Computed values

crystal & space group & system & functional & remark & change in the rigid work of separation per Ru atom (from the pure crystal's) [eV] & peak traction (in rigid separation, estimated at r2SCAN's peak opening) [GPa] & relative change in the peak traction (from the pure crystal's, estimated at r2SCAN's peak opening) [%] \\
\hline
Cu & Fm-3m & cleavage through a sheet of Ru on Cu sites in the (111) plane, 18.09 Ru per nm² or 1 per primitive cell of the plane, neutral cell, cut between atomic planes 2.06 Å apart & PBEsol on rescaled r2SCAN geometries & not checked against measurements; may be of another magnetic state & 0.22 & 29.8 & 25.8 \\